Computed values

We ran optB88-vdW//rev-vdW-DF2 on dissociation of adsorbed AlH2(N(CH3)2) into adsorbed AlH2 and adsorbed N(CH3)2 on Al/Ni-terminated NiAl(110) (remark: this method puts whole depositions too far uphill) and found that its reaction energy at infinite separation of the adsorbed species is 0.87 eV.

When HBr adsorbed on bare monoclinic ZrO2(-111) (coverage 0.75 per nm², intact) is calculated with RPA@PBEsol//r2SCAN+rVV10 (remark: not checked against measurements; at best metastable, as a reacted form is lower in r2SCAN+rVV10), the energy of adsorption, negative when adsorption is favorable is -0.38 eV.